Calculations on a perovskite SrTiO₃/SrSnO₃ (111) superlattice (2/2 cation-layer stacking, stress-free) with DFT-LDA (remark: not checked against measurements) yield an energy relative to 0.5 perovskite SrTiO3 + 0.5 perovskite SrSnO3 of 51.7 meV per formula unit.